DFT results

Formula  System  Functional  Remark  Result
aqueous cleavage of the Si-O bond of Si(OH)2-O in the ring Si(OH)2O(Si(OH)2O)2 (a cluster model of strained SiO2) by HF  3 additional explicit water molecules, 1 M etchant, associative mechanism  ωB97M-V/SMD//B3LYP-D4  this method missed its lab check  reactant-complex free energy at 25 °C, referenced to the free reactants 10.2 kJ/mol; G(TS1) − G(separated reactants) for Si–F bond formation with H transfer at 25 °C 45.8 kJ/mol; free energy of the adduct intermediate relative to the isolated reactants at 25 °C 36.3 kJ/mol; ΔG(separated reactants → TS2) for Si–O bond cleavage with transfer of hydrogen at 25 °C 40.8 kJ/mol; Gibbs free energy change from the separated reactants to the product complex at 25 °C -0.9 kJ/mol
Ga–N bond cleavage in Ga(OH)2(H2O)-NHGa(OH)2(H2O) (a cluster model of GaN) by NH3 in aqueous solution  3 added explicit waters, c(etchant) = 1 mol/L, via initial addition of the new group to the metal  PBE0-D3(BJ)/SMD//B3LYP-D4  this method missed its lab check; includes the metal's uptake of water; the metal may hold too few waters; forms with a further bridge, which can be much lower, were left out  reactant-complex free energy at 25 °C, referenced to the free reactants -26.5 kJ/mol; Gibbs free energy of the first transition state (Ga-N bond formation) relative to the separated reactants at 25 °C 16.9 kJ/mol; ΔG(INT) relative to isolated reactants (bond unbroken, new metal-bound group other than H₂O, T = 25 °C) -21.2 kJ/mol; ΔG(isolated reactants → transition state 2) for cleavage of the Ga–N bond at 25 °C 36.1 kJ/mol; Gibbs free energy change from the separated reactants to the product complex at 25 °C -33.6 kJ/mol